First-principles data

With WC, we obtain for substitutional Bi on the Be site in zinc-blende BeS (1-in-16 replacement) (remark: doubtful: the moment doesn't fit the electron count, so bands are partly filled on this k-mesh) a computed widest gap near the Fermi level of 2.096 eV and a computed gap between filled and empty levels of 0.000 eV. As measured, undoped BeS (F-43m) has a band gap of 5.5 eV. Calculations on Al8CuPt2Ru in No. 89 with r²SCAN yield a lattice constant a of 5.945 Å and a lattice constant c of 5.348 Å.